DFT results

HfTaSi, thin film exposing the (001) face, thickness: approx. 7 Å, indexing: ordered cell, substitution: Nb for outermost Hf
functional: WC
density of states N(E) averaged over approximately EF ± 0.2 eV: 0.571 states/eV per atom

CaBSi(112̄0) surface (space group P6̄m2), 8.8 Å slab
functional: HSE06
remark: doubtful
density of states N(E) averaged over approximately EF ± 0.2 eV: 0.294 states/eV per atom

Rh₄Cu (space group I4/m)
functional: OFR2
density of states N(E) averaged over approximately EF ± 0.2 eV: 1.170 states/eV per atom

MoCr(110) surface (space group Pm3̄m), 8.4 Å slab
functional: PBEsol
density of states N(E) averaged over approximately EF ± 0.2 eV: 1.141 states/eV per atom

Y₂ScIn₂(101) surface (space group P4/mbm), 7.6 Å slab
functional: r2SCAN
density of states N(E) averaged over approximately EF ± 0.2 eV: 1.062 states/eV per atom

Ti₂Se(100) surface (space group C2/m), 13.7 Å slab
functional: r2SCAN+SOC
density of states N(E) averaged over approximately EF ± 0.2 eV: 0.924 states/eV per atom

CoTeI (space group Pmmn), sheet, 2 layers
functional: r2SCAN
density of states N(E) averaged over approximately EF ± 0.2 eV: 0.324 states/eV per atom

Ni4Cu3Zn (space group I4/mmm), (100) surface, 7.9 Å film
functional: r2SCAN+rVV10
remark: doubtful
density of states N(E) averaged over approximately EF ± 0.2 eV: 1.366 states/eV per atom

AuAg6Zn2, (110) film, about 11 Å thick (on the ordered crystal's own axes), with Cu for the outermost Ag
functional: PBEsol
density of states N(E) averaged over approximately EF ± 0.2 eV: 0.267 states/eV per atom

NbW₃Mo(010) surface (space group Fmm2), 4.5 Å slab
functional: r2SCAN
density of states N(E) averaged over approximately EF ± 0.2 eV: 0.969 states/eV per atom

Ta₂Al₃(100) surface (space group Fdd2), 4.6 Å slab
functional: HSE06
density of states N(E) averaged over approximately EF ± 0.2 eV: 0.382 states/eV per atom

Ta3Te4 (space group P63/m), (0001) surface, 5.3 Å film
functional: PBEsol
density of states N(E) averaged over approximately EF ± 0.2 eV: 0.763 states/eV per atom

TiNiCuAl(110) surface (space group F4̄3m), 10.4 Å slab
functional: HSE06
density of states N(E) averaged over approximately EF ± 0.2 eV: 0.334 states/eV per atom

NbMoRuC(112̄0) surface (space group P6̄m2), 6.0 Å slab
functional: r2SCAN+D3(BJ)-ATM
density of states N(E) averaged over approximately EF ± 0.2 eV: 0.703 states/eV per atom

ScPdAuAg (space group I-4m2), (100) surface, 6.0 Å film
functional: HSE06
density of states N(E) averaged over approximately EF ± 0.2 eV: 0.622 states/eV per atom

AuAl(101) surface (space group P4/nmm), 8.8 Å slab
functional: LDA
density of states N(E) averaged over approximately EF ± 0.2 eV: 0.398 states/eV per atom